DFT results

DFT-r2SCAN predicts that Mo at the Σ11 (113)[1$\bar{1}$0] STGB of Rh (fcc) (substituting for Rh, 2.78 solute atoms per nm²) (remark: the solute's site lies off the boundary plane) has a shortest Mo-Rh distance of 2.50 Å, a Bader charge of the Mo solute of 1.09 e and an expansion normal to the boundary, relative to the clean one of 0.02 Å.